PBE+D3 gives monoclinic As1 In6 P4 Sb1 [Cm, #8] (remark: doubtful: it includes the strain energy of another functional's geometry) a mixing energy relative to In3P2As and In3P2Sb in the Imm2 structure of 3.344 meV per atom.